Calculated properties

When Al(CH3)2F* dissociation into Al(CH3)F* and CH3* on Rh(211) is calculated with RPBE//rev-vdW-DF2 (remark: this method puts whole depositions too far uphill), the reaction energy (each species adsorbed separately) is -0.13 eV.
When the elementary step HCOOH* → HCO* + OH* over Ir(111) in the presence of 2.9 preadsorbed CH2CHCH2 species per nm² (supercell area of 1.03 nm²) is calculated with RPBE//rev-vdW-DF2 (remark: not checked against measurements), the reaction energy (each species adsorbed separately) is 0.41 eV.